Calculated properties

* CsCu2Sc3Te6(7 1 0) (No. 12), CuTe-terminated, with CsSc3Te4 beneath: r²SCAN+rVV10 surface energy 0.64 J/m²
* CsNdP4O12(1 0 -1) (No. 4), terminated by a half-occupied layer of O, with 2 O, a half-occupied layer of O and NdP beneath: r2SCAN surface energy 0.57 J/m²
* RbAgUS3(0 1 0) (No. 63), Rb-terminated, with 2 S beneath: r²SCAN+rVV10 surface energy 0.46 J/m²
* scheelite-type BaWO4 (I41/a), (001) surface, ending in 2 O over BaW: r2SCAN surface energy 0.45 J/m²
* Sr2CuO3(0 0 1) (No. 71), O-terminated, with Sr beneath: r2SCAN surface energy 0.69 J/m²
* ScCrN2(11-26) (No. 166), N-terminated, with ScCr beneath: r2SCAN surface energy 2.71 J/m²
* Ba3Pt2O7(0 1 0) (No. 9), BaO-terminated, with BaPt beneath: r2SCAN surface energy 0.73 J/m²
* Rb2RuO4 (Pnma), (101) surface, ending in 2 O over Rb: r2SCAN surface energy 0.26 J/m²
* LaPt2B2C(1 1 2) (No. 139), B-terminated, with LaPt2C beneath: r2SCAN surface energy 1.10 J/m²
* ZrCoGa(10-10) (No. 189), terminated by a half-occupied layer of ZrCoGa, with Ga beneath: r2SCAN surface energy 2.10 J/m²
* ZrTe5 (Cmcm), (041) surface, ending in Te (out of 3 Te) over Te, Zr, Te, 3 Te, 2 Te (out of 3 Te) and Te: r²SCAN+rVV10 surface energy 0.27 J/m²
* Ba4MgSi2N6(0 1 0) (No. 70), N-terminated, with Ba4MgSi2N4 beneath: r2SCAN surface energy 0.83 J/m²